Calculated properties

Q: What does TASK give for In on Si's site near the interface of amorphous SiO2 on amorphous InGaZnO4 (model 2) (z = 3.0 Å into a-SiO2 (z = 0 at interface 1), bonding neighbors: 4 O) (remark: one site in one model; shallow levels aren't counted; a charge that is stable in HSE06 wasn't tried in r2SCAN)?
A: The stable charge across the gap of amorphous InGaZnO4 is -1 e.